{"compound": "HfOs2Zr", "space_group": "Amm2, No. 38", "method": "r2SCAN", "magnetization M [μB/atom]": 0.0}
{"compound": "Hg3Mg5", "space_group": "P63/mcm, No. 193", "method": "r2SCAN", "ρ(300 K) [μΩ·cm]": 14}